Simulation summary

- 4H-SiC (P63mc), phosphorus-for-silicon substitution adjacent to a scandium-for-silicon substitution, 4H polytype, charge +1, C1 symmetry: r²SCAN average distance between the defect P atom and 2 neighboring C atoms 1.782 Å, total spin moment m_spin 1 μB